Within r2SCAN with HSE06's shift, amorphous Ge10As5Te85 (remark: a learned potential made the glass; this method failed a lab check: Tauc gap, between like materials) is found to have a theoretical band gap energy by the Tauc method of 0.631 eV.
a-Sb₀.₅₅Te₀.₃P₀.₁₅ was studied in r2SCAN with HSE06's shift (remark: a learned potential made the glass; this method failed a lab check: Tauc gap, between like materials), where its theoretical band gap energy by the Tauc method equals 0.231 eV.
Within r2SCAN with HSE06's shift, a-La₀.₄₄Hf₀.₃Pb₀.₂Si₀.₀₆O₁.₅₈ (remark: a learned potential made the glass) is found to have a theoretical band gap energy by the Tauc method of 3.52 eV and a n (λ = 633 nm) of 2.109.
Within r2SCAN with HSE06's shift, a-Se₀.₅Ge₀.₂₈Te₀.₂₂ (remark: a learned potential made the glass; this method failed a lab check: Tauc gap, between like materials) is found to have a theoretical band gap energy by the Tauc method of 1.13 eV.